Simulation summary

crystal  symmetry  theory  remark  result
Ag2NpI8  C2/m  r²SCAN+rVV10 shifted to the HSE06 gap  -  refractive index in the long-wavelength limit 2.29; ε_∞ 5.26; optical constant n at 589 nm 2.61; long-wavelength birefringence 0.390; 589 nm birefringence 0.773; direct absorption onset at α = 1 μm⁻¹ 1.85 eV
GaPtCa  No. 62  DFT-r2SCAN  metallic, and in good metals electrons carry most of the heat  B/G ratio 3.60; v_l 3.85 km/s; transverse sound velocity 1.73 km/s; average acoustic velocity 1.95 km/s; T_Debye 215 K; minimum lattice contribution to the thermal conductivity 0.56 W/mK